Computed values

## 4H-SiC, complex of a vacancy on the carbon sublattice and phosphorus at the silicon position, 4H polytype, charge 0, spin 1/2, on the quasi-cubic site of C and the quasi-cubic site of Si, about Cs symmetry, nucleus: C with 4 Si at 1.87 to 1.89 Å, 1.89 Å from the atom with the most spin
PBEsol on HSE06 geometries results
¹³C isotropic hyperfine parameter a_iso: 16.8 MHz
dipolar ¹³C hyperfine coupling constant T (A∥ = a_iso + 2T): 3.61 MHz
spin-up minus spin-down electron count in the atom's Voronoi cell: 0.041 electrons